At the GGA-PBE level, CoPtNi2Si4 (Pm) shows a volume of 12.9 Å³ per atom.
At the LDA level, Pb2HfSnO6 (I4mm) (at 4 GPa) shows a theoretical band gap of 2.36 eV.
According to GGA-PBE, Sn3CdO4 (Cm) has a theoretical band gap of 0.83 eV.
At the HSE06@PBE level, Ga2SeS (P-6m2) (-3.6% biaxial strain in the (0001) plane) shows a theoretical band gap of 2.40 eV.
According to GGA-PBE, Li2PbTiO4 (I-4m2) (at 2 GPa) has a volume of 12.5 Å³ per atom.
According to GGA-PBE, Ga3Al2Sb5 (R3m) (at 1.5 GPa) has a volume of 29.2 Å³ per atom.
At the r²SCAN level, Ti3Hf (P6_3/mmc) shows a density of 7.204 g/cm³, a mean distance to the nearest neighbour of 2.918 Å, a lattice constant a of 6.024 Å, a lattice constant c of 4.725 Å and a mean distance from the Hf site to its 12 nearest neighbours of 2.989 Å.
At the GGA-PBEsol level, NaBS2 (P2_1/c) (+1.5% biaxial strain in the (001) plane) shows a longest distance from B to its first shell of neighbours of 1.861 Å and a strain normal to the (001) plane of -1.712 %.